Computed values

At the r2SCAN+SOC level, B2 RuAl [Pm-3m] (remark: not checked against measurements) shows a square of the Drude plasma energy, (ħω_p)² of 61.9 eV². According to DFT-r2SCAN, L12 ScRh₃ (remark: not checked against measurements) has a square of the Drude plasma energy, (ħω_p)² of 35.8 eV².